Computed values

## Sr2CaAu2 (P4/mbm)
DFT-r2SCAN results
N(EF) with SOC: 0.70 per eV per atom

## BiMgFeO5 (P21/c)
r²SCAN+U results
energy above the convex hull: 92 meV atom⁻¹
mass per unit volume: 5.73 g cm⁻³
formation energy with SOC: -1.610 eV atom⁻¹

## MgMn3Se4 (Pmn2_1)
r²SCAN+rVV10 results
shear modulus: 14.1 GPa
Young's modulus: 39.0 GPa
Poisson's ratio ν: 0.38
mass per unit volume: 4.18 g cm⁻³
hydrostatic bulk modulus: 53.6 GPa
universal anisotropy: 0.09

## Cr(PO4)(OH) (P-1)
r²SCAN+U results
oxygen 2p occupation number per atom: 4.9
O 2p-band center vs. EF (occupied states): -3.63 eV

## Pr3WO6(BO3) (P6_3)
DFT-HSE06 results
remark: 4f levels left out
computed Eg^dir: 4.91 eV
computed band gap including spin-orbit coupling: 4.82 eV
computed smallest same-k valence-to-conduction gap with SOC: 4.84 eV

## MnGa2S4 (I-42m)
DFT-r2SCAN results
band center ε_3p − E_VBM of occupied S states: -2.94 eV

## Ni3C (R-3c)
DFT-r2SCAN results
(ρλ)_max (worst transport axis): 12.4 ×10⁻¹⁶ Ω m²

## YInTe2 (C2/m)
r²SCAN+rVV10 results
shear modulus: 13.5 GPa
Young's modulus: 34.9 GPa
Poisson's ratio ν: 0.29
mass per unit volume: 5.53 g cm⁻³
hydrostatic bulk modulus: 26.9 GPa
universal anisotropy: 2.1

## Cs2MgZnCl6 (R-3m)
r²SCAN+rVV10 results
cell volume per atom: 26.0 Å3/atom

## Ca3Zn8Al (R3m)
DFT-r2SCAN results
plasma frequency ωp: 4.43 eV
root mean square (RMS) electron velocity on the Fermi surface: 6.17 ×10⁵ m/s
product of electrical resistivity ρ and carrier mean free path λ: 16.8 ×10⁻¹⁶ Ω m²
minimum plasma energy ħω_p: 4.42 eV
Drude plasma energy (maximum over directions): 4.44 eV
best-axis ρλ: 16.1 ×10⁻¹⁶ Ω m²

## Hf4GaPN2 (P-6m2)
DFT-r2SCAN results
formation energy: -1.37 eV atom⁻¹

## KPaP2 (R-3m)
r²SCAN+rVV10 shifted to the HSE06 gap results
refractive index perpendicular to the c axis at 589 nm: 4.39
refractive index n in the crystallographic c direction at λ = 589 nm: 2.98

## Sr2CuN2 (I4/mmm)
DFT-r2SCAN results
distance between the nearest copper and nitrogen atoms: 1.79 Å
distance between the nearest strontium and nitrogen atoms: 2.60 Å

## Ag5ZnGa2 (Pbam)
DFT-r2SCAN results
Re εr at 633 nm wavelength: -22
ε″(633 nm): 7.0

## Sc3AsOS (P2_1/m)
DFT-r2SCAN results
plasma frequency ωp: 2.53 eV
root mean square (RMS) electron velocity on the Fermi surface: 3.23 ×10⁵ m/s
product of electrical resistivity ρ and carrier mean free path λ: 28.0 ×10⁻¹⁶ Ω m²
minimum plasma energy ħω_p: 1.17 eV
Drude plasma energy (maximum over directions): 3.07 eV
best-axis ρλ: 19.2 ×10⁻¹⁶ Ω m²

## PbTaSbO6 (P-31c)
DFT-r2SCAN results
principal component of the electric field gradient at the lead site: -5.11 ×10²¹ V/m²
ηQ(Pb): 0.00
principal component of the electric field gradient at the tantalum site: 11.4 ×10²¹ V/m²
ηQ(Ta): 0.00
magnitude of e²qQ/h at the Ta site: 877 MHz
highest zero-field quadrupole resonance frequency of the Ta nuclei: 188 MHz

## TlCuNpSe3 (Cmcm)
DFT-HSE06 results
computed Eg^dir: 1.60 eV

## RbWAsO6 (P312)
DFT-r2SCAN results
conduction-band density-of-states effective mass: 1.5 m_e
conduction-band effective DOS at 300 K: 4.6e+19 cm^-3
ΔE to next CB: 1.91 eV
effective hole mass: 9.0 m_e
hole DOS mass mdh: 23 m_e
valence-band effective DOS at 300 K: 2.7e+21 cm^-3

## CaAgAu4In2 (R-3m)
DFT-r2SCAN results
remark: metallic, and in good metals electrons carry most of the heat
ratio of bulk to shear moduli (K/G): 4.89
speed of longitudinal sound waves: 2.52 km s⁻¹
transverse acoustic velocity: 1.01 km s⁻¹
Debye velocity: 1.14 km s⁻¹
Debye characteristic temperature: 124 K
amorphous limit of the lattice thermal conductivity: 0.34 W/m-K

## La2MgRh3Ga4 (P-4m2)
DFT-r2SCAN results
gallium 4s occupation number per atom: 1.2
Ga 4s-band center vs. EF (occupied states): -6.64 eV
gallium 4p occupation number per atom: 2.1
Ga 4p-band center vs. EF (occupied states): -2.63 eV

## MgRh2 (Cm)
DFT-r2SCAN results
CIELAB lightness L*: 86
colour parameter a*: 1
b* value: 2
chroma (C*ab): 2

## ScGaS3 (Pnma)
DFT-r2SCAN results
electron effective mass me* along the b direction: 1.2 m_e
a-axis electron effective mass: 1.4 m_e
me*[001]: 5.2 m_e

## CaInGa (P6_3mc)
DFT-r2SCAN results
magnitude of e²qQ/h at the In site: 114 MHz
highest zero-field quadrupole resonance frequency of the In nuclei: 19.0 MHz
principal component of the electric field gradient at the gallium site: 3.03 ×10²¹ V/m²
ηQ(Ga): 0.00
magnitude of e²qQ/h at the Ga site: 12.5 MHz
highest zero-field quadrupole resonance frequency of the Ga nuclei: 6.26 MHz

## MnAl (Pnma)
DFT-r2SCAN results
formation energy: -0.28 eV atom⁻¹
expt.: MnAl (phase not stated): formation enthalpy = -43.4 kJ/mol